DFT results

optB86b-vdW predicts that Pt2Ta2SiGe (space group Pm, monoclinic) (remark: doubtful: it includes the strain energy of another functional's geometry) has a mixing energy relative to TaPtGe and TaPtSi in the P21/m structure of 8.503 meV per atom.